Calculated properties

When GeCl3 (R-3) (at 3 GPa) is calculated with r²SCAN+D3(BJ), the volume is 25 Å³ per atom.

We ran r²SCAN on Cu2Mo2Nb3 (R3m) and found that its volume is 16 Å³ per atom.

When Al4IrPt3Sr2 (P-4m2) is calculated with vdW-DF-C09, the volume is 19 Å³ per atom.

When BHf4P3 (Pm-3m) is calculated with r²SCAN, the volume is 17 Å³ per atom.

We ran r²SCAN on Na4BaAs2 (R-3m) (+1% biaxial strain in the (10-10) plane) and found that its volume is 27 Å³ per atom.

When KUCuSe3 (Cmcm) is calculated with LDA, the volume is 24 Å³ per atom.

When MnPb4Se2Te3 (I4mm) is calculated with r²SCAN (remark: not the ground state), the volume is 31 Å³ per atom.

We ran HSE06 on Sr2YScCu4Zn4 (C2/m) and found that its volume is 21 Å³ per atom.